Simulation summary

Calculations on the band of the Si-O stretch of O bonded to Hf and Si (mixed with the bend of OH bonded to Hf and Si; Hf-O stretch of O bonded to Hf and Si; one mode per cell) at the reacting site before the step O-HfCl(OH)2* + H2O → O-Hf(OH)3* + HCl (earlier: HfCl4 binds at O-H and loses Cl as HCl, then H2O replaces the grafted group's Cl with OH, releasing HCl (twice)) on α-cristobalite SiO2(101) with 4.9 single silanols per nm² (1.6 nm² cell) with DFT-PBEsol yield an average length of the bonds undergoing the stretching vibration of 1.627 Å.
Calculations on the band of the Si-O stretch of OH bonded to Si (2 modes per cell) at the reacting site before the step O-H* + SiMe3(NMe2) → O-SiMe3* + HNMe2 on β-phase Si3N4 (0001) surface with areal densities of 6.0 OH/nm² and 6.0 NH/nm² (lateral cell size 1.5 nm²) with r²SCAN+rVV10 yield an average length of the bonds undergoing the stretching vibration of 1.632 Å and a Cartesian harmonic force constant k coupling the two atoms along their bond of 26.0 eV/Å².
With DFT-PBEsol, we obtain for the band of the O-H stretch of weakly hydrogen-bonded OH bonded to two Hf (the higher in wavenumber of 2 such; one mode per cell) at the reacting site after the step O-H* + (O)2HfCl2* → (O)3HfCl* + HCl (earlier: HfCl4 binds at O-H and loses Cl as HCl, then the grafted group loses Cl as HCl to another O-H; one surface proton had also moved) on hydroxylated (001) surface of monoclinic HfO2 with 7.6 bridging OH groups per nm² (lateral cell size 1.1 nm²) (remark: the product may have lower forms) an average length of the bonds undergoing the stretching vibration of 0.978 Å.
With DFT-PBEsol, we obtain for the band of the C-C stretch of CH bonded to two C and Ru (mixed with the bend of CH bonded to two C and Ru; the lower in wavenumber of 2 such; 2 modes per cell) at the reacting site after the step O-H* + Ru(EtCp)2 → O-Ru(EtCp)* + EtCpH on hydroxylated α-Al2O3(0001), with 15.3 bridging OH per nm² (1.4 nm² cell) (remark: the product may have lower forms) an average length of the bonds undergoing the stretching vibration of 1.441 Å.
Calculations on the band of the Ga-O stretch of OH bonded to Ga (the higher in wavenumber of 2 such; one mode per cell) at the reacting site before the step O-H* + O-AlMe2* → (O)2AlMe* + CH4 (earlier: AlMe3 monomer binds at O-H and loses Me as CH4) on amorphous InGaZnO4 with 6.9 OH per nm² (1.2 nm² cell) with DFT-PBEsol (remark: one small patch, and a learned potential made the glass) yield an average length of the bonds undergoing the stretching vibration of 1.788 Å.
Calculations on the band of the symmetric Si-Cl stretch of Cl bonded to Si (mixed with the motion of the slab's own bonds; Ge-Si stretch of Si bonded to three Cl and Ge; the lower in wavenumber of 2 such; one mode per cell) at the reacting site after the step SiHCl3(g) → SiCl3* + H* (at the two atoms of one dimer (bare Si and bare Ge)) on bare Si(001) slab with the (2×1) reconstruction (lateral cell size 2.4 nm²) with DFT-PBEsol (remark: the product may have lower forms) yield an average length of the bonds undergoing the stretching vibration of 2.054 Å.
With rev-vdW-DF2, we obtain for the band of the C-C stretch of CH3 bonded to C (mixed with the rock of CH3 bonded to C; symmetric N-C stretch of CH bonded to two C and N; the highest in wavenumber of 3 such; one mode per cell) at the reacting site after the step SiH3(NiPr2) → SiH3* + NiPr2* on bare Mo(110) surface (lateral cell size 1.1 nm²) (remark: the product may have lower forms) an average length of the bonds undergoing the stretching vibration of 1.532 Å.
Calculations on the band of the Si-C stretch of CH3 bonded to Si (one mode per cell) at the reacting site after the step SiHMe3 → SiMe3* + H* on bare Ru(0001) (1.0 nm² cell) with r²SCAN+rVV10 (remark: the product may have lower forms) yield an average length of the bonds undergoing the stretching vibration of 1.887 Å, a Cartesian harmonic force constant k coupling the two atoms along their bond of 12.4 eV/Å² and a participation of the named motion in the band of 75 %.